## TiMnH4 (P4/mmm)
r2SCAN meta-GGA results
H-induced volumetric strain with respect to the empty framework: 48.7 %
average hydrogen binding energy: 0.37 eV
energy above the convex hull of competing phases for the host emptied of all hydrogen: -21 meV per atom
absolute H-induced volumetric strain relative to the emptied crystal: 48.66 %

## EuMg2H6 (P4/mmm)
r2SCAN meta-GGA results
H-induced volumetric strain with respect to the empty framework: 19.9 %
average hydrogen binding energy: 0.72 eV
energy above the convex hull of competing phases for the host emptied of all hydrogen: 309 meV per atom